Computed values

With rev-vdW-DF2, we obtain for TiI2* → TiI* + I* on N/Ti-terminated TiN(100) (remark: the saddle has no imaginary mode on a rigid slab) a Ti-I bond length in the transition state (breaking bond) of 5.44 Å, a net adsorbate charge at the transition state from Bader analysis of -0.17 e and a zero-point energy correction to the forward activation energy of -0.01 eV.